1. olivine-type Mg<sub>2</sub>GeSe<sub>4</sub>, V<sub>Mg</sub> defect, Wyck. 4c, x/a = 0.23, y/b = 0.25, z/c = 0.5: r2SCAN with HSE06 band edges (remark: further charges may be stable) (0/−) level relative to the valence band maximum 0.79 eV, (0/−) level's depth below the conduction band minimum 1.64 eV, (−/2−) level relative to the valence band maximum 0.99 eV, (−/2−) level's depth below the conduction band minimum 1.44 eV
2. BaGeF6 [R-3m], Cr on Ge's site: DD-RSH-CAM (−/3−) level relative to the valence band maximum 11.30 eV, (−/3−) level's depth below the conduction band minimum 1.59 eV, (3−/4−) level relative to the valence band maximum 11.85 eV, (3−/4−) level's depth below the conduction band minimum 1.04 eV
3. Sr<sub>5</sub>Ge<sub>2</sub>N<sub>6</sub> [C2/c, No. 15], Al<sub>Ge</sub> defect: HSE (0/−) level relative to the valence band maximum 0.63 eV, (0/−) level's depth below the conduction band minimum 1.88 eV
4. SrMgB<sub>2</sub>O<sub>5</sub> [P2<sub>1</sub>/c, No. 14], Be<sub>B</sub> defect, 4e Wyckoff site, (x, y, z) = (0.18, 0.09, 0.43): HSE (2+/+) level relative to the valence band maximum 0.41 eV, (2+/+) level's depth below the conduction band minimum 6.21 eV, (+/0) level relative to the valence band maximum 1.26 eV, (+/0) level's depth below the conduction band minimum 5.36 eV, (0/−) level relative to the valence band maximum 1.44 eV, (0/−) level's depth below the conduction band minimum 5.18 eV